Simulation summary

- Ir$_{2}$NiGa (Fm$\bar{3}$m), Ir-site Ru, 1 in every 16 substituted: DFT (PBEsol) electronic DOS in a window of about ±0.4 eV centered on the Fermi energy 1.022 states/eV per atom, spin polarization P close to the Fermi level -13.78 %, total spin magnetic moment of the cell 10.84 μ_B, maximum local spin moment 0.706 μ_B
- Y$_{2}$CuZnAs$_{2}$O$_{2}$ (P$\bar{4}$m2), Zn-site Ga, 1 in every 4 substituted: r2SCAN+SOC electronic DOS in a window of about ±0.4 eV centered on the Fermi energy 0.176 states/eV per atom
- Ti$_{4}$WC$_{4}$N (R$\bar{3}$m), N-site O, 1 in every 4 substituted: DFT (r2SCAN) ΔE$_{sub}$ -1.84 eV
- YPdGe$_{2}$(110) surface (P2$_{1}$/m), slab thickness = 8.6 Å: r2SCAN+D3(BJ)-ATM electronic DOS in a window of about ±0.2 eV centered on the Fermi energy 0.430 states/eV per atom